{"formula": "4H-SiC", "sg": "P63mc", "case": "Al on Si's site next to Cl on C's site, 4H polytype, charge +1, spin 1/2, on the hexagonal site of C and the hexagonal site of Si, about Cs symmetry, nucleus: Cl with 3 Si at 2.24 to 2.48 Å and 1 Al at 2.30 Å, part of the defect, 2.48 Å from the atom with the most spin", "xc": "HSE06", "remark": "the isotropic part lacks core polarization; in a test radical the isotropic part was over 25% off the all-electron value", "³⁵Cl isotropic HFCC [MHz]": 68.3, "anisotropic ³⁵Cl hyperfine parameter b (A∥ = a + 2b) [MHz]": 1.91}
{"formula": "monoclinic ZrO2", "sg": "P21/c", "case": "Cl on O's site next to F on O's site, charge -1, spin 1/2, on the O site with 3 Zr at a mean 2.09 Å and the O site with 3 Zr at a mean 2.09 Å, about C1 symmetry, nucleus: Cl with 4 Zr at 2.41 to 3.04 Å, 1 F at 2.64 Å and 3 O at 2.64 to 2.76 Å, part of the defect, 2.49 Å from the atom with the most spin", "xc": "DD-PBE0 on HSE06 geometries", "remark": "this charge is never the stable one; the isotropic part lacks core polarization", "³⁵Cl isotropic HFCC [MHz]": -0.82, "anisotropic ³⁵Cl hyperfine parameter b (A∥ = a + 2b) [MHz]": 0.52}